First-principles data

Crystal  Space group  Case  Method  Remark  Result
Ru(acac)2(CO)2 adsorbed on Ru(0001) precovered with 12.6 Si per nm²  -  1.59 nm² cell, acac: acetylacetonate  RPBE//rev-vdW-DF2  the same calculation in rev-vdW-DF2 missed its lab check on clean surfaces; the surface itself rearranges; an adsorbed state may be short-lived; the layer has a lower arrangement that the search missed; the search may have missed a lower arrangement of the layer  E_ads (negative if bound) 0.39 eV
free pair of neutral potassium and lanthanum atoms  -  lowest electronic state found, relative to the separate atoms  scalar-relativistic PBE0  not checked against measurements  energy relative to the separated atoms at R = 1.2 Å 84.50 eV; energy relative to the separated atoms at R = 1.3 Å 59.63 eV; energy relative to the separated atoms at R = 1.4 Å 42.52 eV; energy relative to the separated atoms at R = 1.5 Å 30.63 eV; energy relative to the separated atoms at R = 1.6 Å 22.11 eV; energy relative to the separated atoms at R = 1.8 Å 11.59 eV
indium gallium oxide (amorphous, 1 In per 1 Ga)  -  In atom (bonded to 5 O; 3.30 Å from the defect) at interstitial H (charge -1; as H on metal; nearest metals Ga at 1.6 Å, In at 1.8 Å, Ga at 3.3 Å, In at 3.3 Å and In at 3.5 Å)  r2SCAN  such values missed their lab check, which had only other elements; a learned potential made the glass; usually not the lowest form at this charge; includes a lasting rearrangement of the glass  QCC C_Q for In-115 349 MHz; asymmetry ηQ of the quadrupole coupling tensor 0.23
beta-Si₃N₄  -  Taᵢ, in its lowest form at each charge  HSE06  not checked against measurements  trap level Et − Ev (+2/+1) 3.12 eV; pressure dependence of the (+2/+1) level above EV, d(ET − EV)/dP -1 meV/GPa; pressure dependence of the (+2/+1) level depth below EC, d(EC − ET)/dP 15 meV/GPa
the third intermediate in the aqueous cleavage of the Si-Si bond of SiH-Si across the dimer of a nine-atom cage cut from Si(100) and capped with H (a cluster model of silicon) by F⁻  -  3 further explicit waters, etchant at 1 mol/L, associative path; at this point: with the bond broken and a new group on the center  ωB97M-V/SMD//B3LYP-D4  -  IAO charge on the central Si atom 0.73 e; q_IAO(leaving Si) -0.41 e
free pair of neutral sodium and tantalum atoms  -  lowest electronic state found  scalar-relativistic r2SCAN  -  relative energy E_rel of the second-lowest vs. the lowest electronic configuration found at 0.3 Å 0.47 eV; relative energy E_rel of the second-lowest vs. the lowest electronic configuration found at 0.35 Å 0.58 eV; relative energy E_rel of the second-lowest vs. the lowest electronic configuration found at 0.4 Å 0.53 eV; relative energy E_rel of the second-lowest vs. the lowest electronic configuration found at 0.45 Å 0.50 eV; relative energy E_rel of the second-lowest vs. the lowest electronic configuration found at 0.5 Å 0.55 eV; relative energy E_rel of the second-lowest vs. the lowest electronic configuration found at 0.6 Å 0.42 eV
gas-phase dissociative ionization e⁻ + InCl(NMe2)2 → In(NMe2)2 + Cl⁺ + 2 e⁻  -  -  PBE0-D3(BJ)//ωB97X-D3(BJ)  not checked against measurements  thermochemical threshold at 0 K 16.91 eV
CuAl₂  I4/mcm  Mg_Cu  r2SCAN  -  net Bader charge of magnesium 1.51 e; Mg magnetic moment 0.0 μ_B; relaxation volume ΔV_rel 12.4 Å3; shortest magnesium-copper distance 2.41 angstrom; shortest magnesium-aluminum distance 2.71 angstrom
[Zr(C₆H₅O₇)(OH)(H₂O)₄] in aqueous solution  -  square antiprismatic, singlet, ligand bound by 1 alcohol O and 2 carboxyl O, protonated at carboxyl O; ligand, in any protonation state: citrate  ωB97M-V/SMD//B3LYP-D4 with 12 explicit outer waters  -  combined IAO charge of all outer-sphere H2O molecules 0.13 e
reaction [MnF(H₂O)₅]⁺(aq) ⇌ [MnF(OH)(H₂O)₄](aq) + H⁺(aq)  -  -  LC-ωPBE-D3(BJ)/SMD//B3LYP-D4 with no outer waters and a literature proton hydration energy  the same calculation in ωB97M-V/SMD missed its lab check; the method's mean absolute error on like measurements is 4.1 log units  acidity constant pK_a at 25 °C 14.7
bare Cu(111)  -  C atom (bonded to 2 H and C, and to Cu of the surface; one of 2 alike) of intact adsorbed C2H4, coverage 1.14 per nm²  r2SCAN ΔSCF on r2SCAN+rVV10 geometries  not checked against measurements  C 1s core-electron binding energy shift (ΔCEBE) from C attached to 2 H and another C in an isolated C₂H₄ molecule, with the adsorbate-free slab's work function added -1.98 eV; initial-state C 1s CLS vs C bonded to 2 H and C in C₂H₄(g), with the adsorbate-free surface work function Φ added 1.79 eV; final-state relaxation component of the C 1s chemical shift referenced to C bonded to 2 H and C in the free C₂H₄ molecule after adding the work function of the surface without the adsorbate -3.77 eV
hexagonal GaN  -  nearest-neighbor V_N–V_Ga pair, charge 0, atom: N with 3 Ga at 1.85 to 1.86 Å, 2.1 Å from the defect  r2SCAN ΔSCF  such values missed their lab check  N 1s core-level shift (CLS) referenced to the ideal bulk crystal -1.56 eV; N 1s initial-state CLS vs. defect-free bulk -1.55 eV; screening contribution to the N 1s binding-energy shift with respect to the pristine crystal -0.01 eV
the gas-phase dissociative electron attachment e⁻ + CoF(CO)2 → Co(CO)2⁻ + F  -  -  PBE0-D3(BJ)//ωB97X-D3(BJ)  not checked against measurements; a ground state's spin is unsure  thermochemical threshold at 0 K 3.72 eV
clean Si(001)-2×1, with one P atom just under the site  -  reaction SiH2Cl2(g) → SiHCl2* + H* (dissociative adsorption) at the two atoms of one dimer (bare Si and bare Si), 2.36 nm² cell  transition-state theory on rev-vdW-DF2//r2SCAN+rVV10  r2SCAN+rVV10 missed its lab check on barriers  decadic logarithm of the rate per available site in 1/s, from the gas phase over the barrier, at 1 Torr and 400 °C 1.1; decadic logarithm of the rate per available site in 1/s, from the gas phase over the barrier, at 1 Torr and 600 °C 1.2; decadic logarithm of the rate per available site in 1/s, from the gas phase over the barrier, at 1 Torr and 800 °C 1.3; decadic logarithm of the rate per available site in 1/s, from the gas phase over the barrier, at 1 Torr and 1000 °C 1.4; base-10 logarithm of the rate constant (s⁻¹) at 400 °C, with the adsorbed state as the initial state 9.9; base-10 logarithm of the rate constant (s⁻¹) at 600 °C, with the adsorbed state as the initial state 10.4
IrO₂  P4₂/mnm  H trapped at a vacancy of O  r2SCAN+rVV10 on rescaled r2SCAN geometries  not checked against measurements  log10 of the vacancy concentration per host atom required to trap 50% of the H at 100 °C -13.3; log10 of the vacancy concentration per host atom required to trap 50% of the H at 400 °C -7.4; log10 of the vacancy concentration per host atom required to trap 50% of the H at 800 °C -4.8
indium gallium oxide (amorphous, 1 In per 5 Ga)  -  O atom (bonded to 3 Ga; 2.60 Å from the defect) at an O vacancy holding two H (charge +2; as one H on metal and a hydroxyl; the missing O was bonded to 3 Ga; nearest metals Ga at 2.0 Å, Ga at 2.2 Å, Ga at 2.6 Å, Ga at 3.2 Å and Ga at 3.4 Å)  r2SCAN  not checked against measurements; a learned potential made the glass; without the cell's charged background, about 0.2 eV higher per unit of positive charge; with the core hole its sign may differ  initial-state chemical shift of the O 1s binding energy from its mean in the defect-free film 0.22 eV; O 1s binding energy shift in the initial-state approximation, relative to the same atom without the defect 0.03 eV
diamond cubic Si  -  Mnᵢ, in its lowest form at each charge  HSE06  -  relaxation volume in charge state +1 with the Fermi level at the valence band maximum 7.3 Å3; relaxation volume ΔV_rel of the +1 charge state, Fermi energy at the conduction band edge 4.4 Å3; change in formation energy per unit tensile biaxial strain in the (001) plane for charge state +1 with the Fermi level at the valence band maximum -56 meV/%; dE_f/dε for uniaxial stress ∥ [110] (ε > 0 in tension, q = +1, EF = E_VBM, min. over orientations) -29 meV/%; max ∂E_form/∂ε for [110] uniaxial stress, tension positive, maximum taken over orientations, charge state q = +1, εF = VBM -23 meV/%
amorphous 5:1:6 indium-gallium-zinc oxide  -  O atom (neighbours Zn at 1.99 Å (which has 4 O), In at 2.22 Å (6 O), In at 2.22 Å (3 O), In at 2.27 Å (5 O); 3.18 Å from the defect) at an O vacancy (charge +1; the missing O was bonded to 1 In and 3 Zn; nearest metals In at 2.0 Å, Zn at 2.4 Å, Zn at 2.5 Å, Zn at 2.7 Å and Zn at 3.7 Å)  LAK on r2SCAN geometries  a learned potential made the glass; this form is never the stable one in HSE06  atomic s spin population ρs in the PAW sphere 0.004 electrons; spin-up minus spin-down p occupancy of the atom's PAW sphere 0.056 electrons
NiAl  Pm-3m  free-standing 0.72 nm thick (100) film, 5 atomic layers, both faces Al-terminated, with 6.1 F atoms/nm² adsorbed in an ordered layer on the top face  RPBE on rescaled r2SCAN geometries  not checked against measurements  E_ads per F atom (vs. ½ F₂, negative = exothermic, ZPE excluded) -4.56 eV
tetragonal (P42/nmc) Hf0.5Zr0.5O2 with Sc on 6.25% of the cation sites and compensating vacancies on 1.56% of the O sites  -  clamped to the polar phase's (111) plane at 0% biaxial strain, in its own lowest orientation, one quasi-random Hf15Zr15Sc2O63 cell  r2SCAN  not checked against measurements  tr(ε∞)/3 4.87
AlMe3 adsorbed on bare Ge(111), with adatoms and rest atoms (2×2)  -  coverage 0.60 per nm², intact  RPBE-D3//r2SCAN+rVV10  the same calculation in r2SCAN+rVV10 missed its lab check; at best metastable, as a reacted form is lower in r2SCAN+rVV10  adsorption energy relative to ½ Al2Me6 -0.35 eV
Sn-doped t-HfO₂ (P42/nmc, 25% Sn on cation sites)  -  stress-free, one quasi-random Hf24Sn8O64 cell  HSE06  not checked against measurements; the tetragonal cell is distorted, and is tetragonal only on average  calculated energy gap (counting any defect levels) 5.30 eV
initially bare monoclinic HfO2(-111), then modified (O replaced by 2 Cl: 0.8 per nm²)  -  recoil ejection of Cl from the surface, kick along the outward normal to the Cl atom, which has 2 Cl-Hf bonds to the surface and lies 0.20 Å below the highest atom, 1.31 nm² cell at 0 K, one trajectory after a recoil of 6.731 eV  r2SCAN molecular dynamics  the fragment may still share charge with the slab where its flight was stopped  surface-normal KE of Cl (t = 80.31 fs) 2.00 eV
gaseous VF  -  name: vanadium monofluoride  ωB97M-V//ωB97X-D3(BJ)  -  spin multiplicity of the lowest electronic state 5
the intermediate in the aqueous cleavage of the Si-O bond of Si(OH)3-OSiH3 (a cluster model of SiO2) by HO2⁻ (keeping its O-O bond)  -  3 further explicit waters, etchant at 1 mol/L, associative path; at this point: adduct  B3LYP-D4/C-PCM  -  length of the Si–O bond to the leaving group 1.732 angstrom
(101) surface of α-cristobalite SiO₂ with a single-silanol density of 4.9 nm⁻²  -  Si atom (in C3H8ClOSi; bonded to O, C and Cl, and to O of the surface) of the adsorbed product of the step O-Si(nPr)Cl2* + H2O → O-Si(nPr)Cl(OH)* + HCl (earlier: Si(nPr)Cl3 binds at O-H and loses Cl as HCl), coverage 0.61 per nm²  r2SCAN ΔSCF on r2SCAN+rVV10 geometries  its lab check passed, but had no case like this; the product may have lower forms  Si 2p3/2 binding energy (referenced to the vacuum level of the adsorbate-free surface, calibrated to one measured line) 107.99 eV; Si 2p3/2 binding energy shift relative to the substrate peak -0.65 eV; initial-state component of the Si 2p3/2 binding energy shift with respect to the substrate line -0.44 eV; ΔBE_final(Si 2p3/2) vs. substrate peak -0.21 eV
amorphous In2O3  -  O atom (bonded to 4 In; 3.29 Å from the defect) at an O vacancy (charge 0; the missing O was bonded to 3 In; nearest metals In at 1.5 Å, In at 2.0 Å, In at 2.3 Å, In at 3.4 Å and In at 3.6 Å)  HSE06 on r2SCAN geometries  such values missed their lab check; a learned potential made the glass; it may ionize in a larger cell  ¹⁷O quadrupole coupling constant (C_Q) 1.09 MHz
vacancy-compensated Ga-doped Pca2₁ ZrO₂, Ga on 6.25% of cation sites and vacancies on 1.56% of O sites  -  (001) film at +3% biaxial strain, one quasi-random Zr30Ga2O63 cell, single domain, axis 1 the long one and 3 along the polarization as counted from fluorite  LDA  not checked against measurements  elastic constant C44 69 GPa; elastic constant C55 39 GPa; elastic constant C66 73 GPa
the product complex of the gas-phase ligand exchange TiBr4 + AlH3 → TiHBr3 + AlH2Br  -  singlet  PBE0-D3(BJ)//ωB97X-D3(BJ)  not checked against measurements  relative enthalpy at 298 K (vs. separated reactants) -92.6 kJ mol⁻¹
hydroxylated α-Al₂O₃(0001) surface with 15.3 bridging OH groups per nm²  -  ordered monolayer of the silanetriol C12H28O3Si (O-H* + R-Si(OH)3 → O-Si(OH)2R* + H2O, R = dodecyl), 3.41 molecules per nm², 2 per cell  rev-vdW-DF2  the silanes aren't cross-linked  tail gauche bond count 0 per cell; mean molecule–substrate bond count 1 per molecule; average Si(molecule)–O(surface) bond distance 1.67 angstrom
12-formula-unit anatase TiO₂ cell containing 2 Al_Ti and 1 oxygen vacancy (V_O)  -  one quasi-random cell, stress-free  LDA  the same calculation in r2SCAN+rVV10 missed its lab check; these methods wrongly put other TiO2 phases below rutile  ΔE vs. rutile -35.3 meV per formula unit
wurtzite AlN with Zn on 25% of the cation sites and Ge on 25% of the cation sites  -  stress-free, one quasi-random Al24Zn12Ge12N48 cell, single domain  r2SCAN+rVV10  not checked against measurements  piezoelectric coefficient e33 0.96 C/m²; piezoelectric coefficient e31 -0.46 C/m²; piezoelectric coefficient e15 -0.32 C/m²; e31,eff of a substrate-clamped thin film -0.71 C/m²